EAM (force field) gives intermetallic MoNi₂ in Fd3̄m, No. 227 a V/N of 12.8 Å^3/atom.